Simulation summary

MACE-MPA-0 (machine-learned potential) predicts that IrPtCu9Al (Imm2) has a shear modulus (Hill average) of 47.98 GPa and a Young's modulus (Hill average) of 129.9 GPa.